Within HSE06, the (100) surface of CaPd2Zn2 [I4/mmm] (6.1 Å film) (remark: doubtful: it includes the strain energy of another functional's geometry) is found to have a surface energy per unit area of 1.00 J m-2.
Within vdW-DF-cx, As_O (4-fold site) in orthorhombic MgVO3 [Cmcm] (1 in 18) is found to have a calculated E_LUMO − E_HOMO of 0.277 eV.
A (11-20) slab of rhombohedral Ti2InS [R3m] (5.0 Å film) was studied in PBEsol, where its electronic density of states near the Fermi level (within about 0.2 eV) equals 0.626 states/eV per atom.
A (10-10) slab of hexagonal SrMgAl4 [P6/mmm] (16.1 Å film) was studied in HSE06, where its calculated band gap E_g equals 0.00 eV.
Within PBEsol, trigonal Ba3Fe2ZnO9 [P-3m1] is found to have an electronic density of states near the Fermi level (within about 0.4 eV) of 0.333 states/eV per atom, a spin polarization ratio near the Fermi energy of -12.39 % and a largest atomic spin magnetic moment of 2.295 Bohr magnetons.
Bi substituting for As in BaRh2GaAs [I4mm] (1 in 5) was studied in vdW-DF2 (remark: doubtful: it includes the strain energy of another functional's geometry), where its substitution energy E_sub equals 1.21 eV.
Within SevenNet-l3i5 (machine-learned potential), a (11-20) slab of trigonal Ni2CuAl2 [P3m1] (5.9 Å film) is found to have a surface energy per unit area of 1.48 J m-2.
A (001) slab of monoclinic potassium nitrite [P21/c] (6.7 Å film) was studied in HSE06, where its IP equals 6.23 eV.
tetragonal CaFe2SiP [I4mm] was studied in revTPSS, where its electronic density of states near the Fermi level (within about 0.4 eV) equals 0.755 states/eV per atom.
Within LDA+SOC, Ag_Co in C15 TiCo2 [Fd-3m] (1 in 16) is found to have an electronic density of states near the Fermi level (within about 0.4 eV) of 1.441 states/eV per atom.
Within EAM (force field), orthorhombic MgPdAu6 [Fmmm] is found to have a softest optical mode frequency at q = 0 (negative if unstable) of 49.39 cm⁻¹.
monoclinic La8Al2Ge [C2/m] was studied in PET-OMAD-S (machine-learned potential), where its softest optical mode frequency at q = 0 (negative if unstable) equals 23.83 cm⁻¹.